Crystal & Space group & Method & Result \\
\hline
BaNaAs & F-43m & r²SCAN & highest Γ-point phonon frequency of the simulation cell 162.1 cm⁻¹ \\
Zn$_3$V & Fmmm & MACE-MPA-0 (machine-learned potential) & highest Γ-point phonon frequency of the simulation cell 236.7 cm⁻¹ \\
CdRbKFCl$_3$ & Imm2 & HSE & highest Γ-point phonon frequency of the simulation cell 365.7 cm⁻¹ \\
Sc$_3$LuC$_2$Cl$_4$ & Pm & r2SCAN+D3(BJ) & highest Γ-point phonon frequency of the simulation cell 601.7 cm⁻¹; mixing enthalpy with respect to R-3m Lu$_2$CCl$_2$ and R-3m Sc$_2$CCl$_2$ 6.142 meV atom⁻¹ \\
BaSrZnSeO6 & F-43m & r²SCAN & highest Γ-point phonon frequency of the simulation cell 680.4 cm⁻¹ \\
ordered Mg$_{0.2}$Hg$_{0.8}$O & I-4 & MACE-MPA-0 (machine-learned potential) & highest Γ-point phonon frequency of the simulation cell 474.3 cm⁻¹ \\
Pb3STeSe & C2/m & HSE & highest Γ-point phonon frequency of the simulation cell 190.7 cm⁻¹; mixing enthalpy with respect to P-3m1 Pb$_3$STe$_2$ and P-3m1 Pb$_3$SSe$_2$ 13.95 meV atom⁻¹ \\
SrLiNaSe$_2$ & P3m1 & GGA-PBEsol & highest Γ-point phonon frequency of the simulation cell 302.9 cm⁻¹; mixing enthalpy with respect to P-3m1 Li$_2$SrSe$_2$ and P-3m1 Na$_2$SrSe$_2$ 29.87 meV atom⁻¹ \\